* In-Ga-Zn oxide (amorphous, 3:2:1 metal atomic ratio), nearest metal to an H on metal at an O vacancy holding two H (charge +2): HSE06 ΔSCF on r2SCAN geometries (remark: not checked against measurements; a learned potential made the glass) scatter (1σ) of the core-level Ga 2p binding-energy shift (over 4 sites where that is Ga) 0.12 eV
* ZrSi₂(s) growth from the gas-phase reactants ZrI₄ + 2 SiHCl₃ + 4 H₂ with 6 HCl and 4 HI as gaseous by-products: rev-vdW-DF2 (remark: this method missed its lab check, putting depositions too far uphill) electronic reaction energy 7.47 eV, reaction free energy with each gas at 1 bar (200 °C) 5.36 eV, reaction free energy with each gas at 1 bar (300 °C) 4.95 eV, reaction free energy with each gas at 1 bar (400 °C) 4.54 eV
* 3C-SiC, Mn dopant on a Si site, 3C polytype, charge -2, spin 5/2, about Td symmetry, nucleus: Mn with 4 C at 2.06 Å, part of the defect and with the most spin: DD-PBE0 on HSE06 geometries (remark: transition-metal guests' couplings missed their lab check; the orbital term is left out, and may be large) isotropic ⁵⁵Mn hyperfine coupling a -66.6 MHz, axial ⁵⁵Mn hyperfine coupling b (A∥ = a + 2b) 0.00 MHz
* α-quartz GeO₂, Mg dopant on a Ge site, net spin 0 μB at charge 0 and 1 μB at charge -1, in a metastable form at charge 0: DFT (r2SCAN) (remark: it has rearranged away from the named sites; a lower electronic state was found; such values missed their lab check) relaxation energy (charge 0, from the geometry of charge -1) 0.89 eV
* amorphous InZnO_x (In/Zn = 2/1), O atom (bonded to 3 In and 1 Zn; 3.21 Å from the defect) at an O vacancy (charge +2; the missing O was bonded to 3 In and 1 Zn; nearest metals In at 2.3 Å, In at 2.5 Å, In at 2.6 Å, In at 2.8 Å and Zn at 2.9 Å): DFT (r2SCAN) (remark: such values missed their lab check; a learned potential made the glass; includes a lasting rearrangement of the glass; the sign means little, as η is near 1) quadrupole coupling C_Q of ¹⁷O -2.90 MHz, field-gradient asymmetry η 0.91
* bare (111)-oriented aluminum surface, ordered monolayer of the thiol C11H22S (R-SH → RS* + ½ H2, R = undec-10-enyl), 4.15 molecules per nm², 2 per cell: rev-vdW-DF2 (remark: this kind of calculation missed its lab check; such changes were mostly too negative; a thicker slab binds a little more weakly) change in work function on coating -0.52 eV
* the aqueous cleavage of the Ge-Ge bond of GeH(GeH3)(OH)-GeH3 (a cluster model of germanium) by acid hydrolysis with H3O⁺, 3 further explicit waters, etchant at 1 mol/L, direct path with no adduct: r2SCAN-D4/SMD//B3LYP-D4 (remark: this method missed its lab check; probably too high, as the hydronium must stay beside the bond) Gibbs energy of the reactant complex relative to the separated reactants (25 °C) 18.5 kJ/mol, Gibbs energy of the transition state relative to the separated reactants (Ge-O forms, Ge-Ge breaks and H transfer, 25 °C) 165.5 kJ/mol, Gibbs energy of the product complex relative to the separated reactants (25 °C) 23.2 kJ/mol
* bare Re(0001), ordered monolayer of the carboxylic acid C11H5F17O2 (R-COOH → RCOO* + ½ H2, R = 1H,1H,2H,2H-perfluorodecyl), 2.54 molecules per nm², 1 per cell: rev-vdW-DF2 number of gauche bonds in the tails 0 per cell, mean number of bonds to the surface 2 per molecule, mean bond length from the molecule's O to the surface's Re 2.12 Å